Formula & Space group & System & Method & Result \\
\hline
B2NP & R3m & neutral P vacancy, 52-atom cell & DFT (LDA) & maximum atom-resolved spin moment 0.807 μ_B \\
Ni2Cu5 & C2/m & (100) surface, 12.3 Å film & DFT (r2SCAN) & computed energy gap 0.00 eV \\